Simulation summary

Q: What does GGA-PBE give for tetragonal diiron arsenide?
A: The DOS near E_F (about ±0.2 eV) is 0.921 states/eV per atom, the spin polarization near E_F is -71.04 % and the highest spin magnetic moment among all atomic sites is 2.498 μB.
When it is measured, the ordered moment is 1.28 μB (for Fe, 290 K, Fe I site).